Within RPBE//rev-vdW-DF2, IrF6 adsorbed on Ir(211) precovered with 11.0 F per nm² (1.09 nm² cell) (remark: the same calculation in rev-vdW-DF2 missed its lab check on clean surfaces; the layer rearranges into a higher form than its reference, and a lower one may exist; an adsorbed state may be short-lived; it binds differently on the clean surface) is found to have an adsorption energy penalty vs. the clean surface (positive = weaker binding) of 3.13 eV.
A Bi atom occupying a Se lattice site (BiSe) in ordered ZnSe<sub>0.25</sub>S<sub>0.75</sub> (#215) (alloy with an ordered atomic arrangement) was studied in HSE06 (remark: spin-orbit coupling matters here, and is left out; the host's gap may be too narrow; not checked against measurements), where its E(2+/+) - E<sub>VBM</sub> equals 0.35 eV, its E<sub>CBM</sub> - E(2+/+) equals 2.69 eV, its E(+/0) - E<sub>VBM</sub> equals 1.00 eV, its donor ionization energy (+/0) equals 2.03 eV, its acceptor ionization energy (0/−) equals 1.53 eV and its E<sub>CBM</sub> - E(0/−) equals 1.51 eV.
Within ωB97M-V/SMD//B3LYP-D4, Mo–N bond scission in MoO<sub>2</sub>(OH)-NHMoO<sub>2</sub>OH (oxidized Mo nitride surface cluster) by aqueous H<sub>2</sub>O<sub>2</sub> with retention of the O–O bond (pathway with the entering group first bound to the metal, at 1 M etchant with 3 more explicit waters) (remark: this method missed its lab check; includes the metal's uptake of water; the metal may hold too few waters; forms with a further bridge, which can be much lower, were left out) is found to have a Gibbs free energy of association of the separated reactants into the reactant complex at 25 °C of -4.5 kJ mol⁻¹, a Gibbs free energy change at 25 °C from the separated reactants to transition state 1 (Mo-O bond-forming step) of -4.2 kJ mol⁻¹, a ΔG of the first intermediate (bond unbroken, new non-aqua ligand on the metal) vs. separated reactants at 25 °C of -12.7 kJ mol⁻¹, a relative free energy of the second transition structure (H transfer) at 25 °C, with the sum of the isolated reactants set to zero of 5.0 kJ mol⁻¹, a G(INT2) − G(separated reactants) at 25 °C (bond intact, new non-aqua ligand on the metal) of -11.3 kJ mol⁻¹ and a ΔG(separated reactants → Mo-N cleavage TS3) at 25 °C of 8.1 kJ mol⁻¹.
N diffusing interstitially in Ni<sub>2</sub>Al<sub>3</sub> (#164) was studied in RPBE on rescaled r2SCAN geometries (remark: not checked against measurements; the lowest interstitial has a host atom off its site, which may take a high barrier to reach; in the undisturbed crystal it would dissolve less, bind to vacancies more strongly and perhaps move faster; the barrier within one plane is at rougher settings; one hop wasn't confirmed by a DFT saddle, so a barrier may be higher; reaching this path from the most stable site may cost more), where its energy barrier to diffusion parallel to the (001) plane uncorrected for zero-point vibrations equals 0.60 eV and its activation energy for migration in the (001) plane including r2SCAN zero-point energy equals 0.58 eV.
A Ga atom (bonded to 4 O; 3.88 Å from the defect) at an O vacancy (charge +2; the missing O was bonded to 2 In and 2 Zn; nearest metals In at 2.4 Å, In at 2.4 Å, Zn at 2.6 Å, Zn at 3.4 Å and Zn at 3.5 Å) in amorphous In-Ga-Zn oxide (In:Ga:Zn = 2:1:3) was studied in r2SCAN (remark: not checked against measurements; a learned potential made the glass; without the cell's charged background, about 0.2 eV higher per unit of positive charge; with the core hole its sign may differ), where its Ga 1s BE shift (initial state only) vs. mean Ga BE of the defect-free film equals 0.47 eV and its Ga 1s binding energy shift in the initial-state approximation, relative to the same atom without the defect equals 0.25 eV.
Within rev-vdW-DF2//r2SCAN+rVV10, the reaction GaCH3(g) → GaCH3* (adsorption of a growth species) on clean (110) face of InAs (1.57 nm² surface cell) (remark: not checked against measurements) is found to have a ΔE<sub>ads</sub> (negative when energetically favorable) of -1.46 eV.
A Cu atom occupying a La lattice site (CuLa) in A-La<sub>2</sub>O<sub>3</sub> (spin magnetic moments of 0 and 1 μB in charge states 0 and -1, respectively) was studied in HSE06 (remark: it has rearranged away from the named sites), where its configuration coordinate displacement ΔQ for the 0/-1 transition equals 2.54 amu^½ Å and its maximum ionic displacement between the 0 and -1 charge states equals 0.28 Å.
gaseous ZrOF2 (name: difluorooxozirconium) was studied in G0W0@ωB97X-D3(BJ)//ωB97X-D3(BJ) (remark: not checked against measurements), where its ionization energy of occupied level 7, counted from the highest, degenerate levels grouped equals 26.3 eV, its ionization energy of occupied level 8, counted from the highest, degenerate levels grouped equals 34.3 eV, its ionization energy of occupied level 9, counted from the highest, degenerate levels grouped equals 35.5 eV, its ionization energy of occupied level 10, counted from the highest, degenerate levels grouped equals 39.1 eV and its ionization energy of occupied level 11, counted from the highest, degenerate levels grouped equals 39.8 eV.
BH3 adsorbed on Rh(211) precovered with 1.7 acac per nm² (1.78 nm² cell, acac: acetylacetonate) was studied in RPBE//rev-vdW-DF2 (remark: the same calculation in rev-vdW-DF2 missed its lab check on clean surfaces; the clean surface's cell may differ in width), where its adsorption energy penalty vs. the clean surface (positive = weaker binding) equals 0.08 eV.
The recoil ejection of Mg from the surface of clean MgO(100) surface (25° off-normal (outward) kick at a random open azimuth to the Mg with 5 Mg-O bonds to the surface, height 0.04 Å below the highest atom, 16.2 eV, one trajectory, 1.41 nm² cell, 0 K) was studied in r2SCAN molecular dynamics, where its displacement of Mg along the outward surface normal after 5.62 fs equals 0.57 Å, its displacement of Mg along the outward surface normal after 10.74 fs equals 1.06 Å, its displacement of Mg along the outward surface normal after 16.34 fs equals 1.55 Å, its displacement of Mg along the outward surface normal after 22.65 fs equals 2.03 Å, its displacement of Mg along the outward surface normal after 29.8 fs equals 2.50 Å and its displacement of Mg along the outward surface normal after 39.22 fs equals 3.03 Å.
Within r2SCAN with a full core hole, an O atom (neighbours Ga at 1.88 Å (which has 4 O), Zn at 1.97 Å (4 O), Zn at 1.99 Å (4 O), Zn at 2.13 Å (5 O)) in a-In–Ga–Zn–O with cation ratio In:Ga:Zn = 1:1:2 (no defects, quench #8, broadening = 1 eV, energy calibrated to expt. ZnO peak) (remark: such values missed their lab check; a learned potential made the glass) is found to have an O K-edge XANES onset energy at σ = 0.25 Mb of 532.64 eV, an O K-edge XAS centroid (528–548 eV) of 538.72 eV, an O K-edge XAS peak position (1st of 3 peaks) of 534.7 eV, an O K-edge absorption peak energy (2nd of 3 peaks) of 537.8 eV and an O K-edge photoabsorption peak location (no. 3 of 3) of 542.7 eV.
Within HSE06, indium substituting for silicon near the interface of amorphous SiO<sub>2</sub> on amorphous InGaZnO<sub>4</sub> (distance to interface 2 = 5.8 Å, in a-SiO<sub>2</sub>, O coordination number 4) (remark: one site in one model) is found to have a net spin magnetic moment in charge state +1 of 0.00 Bohr magnetons, a nearest-neighbour distance of the In atom (In–O), q = +1 of 1.965 Å and an atomic charge of In in the intrinsic atomic orbital basis, charge state +1 of 1.39 e.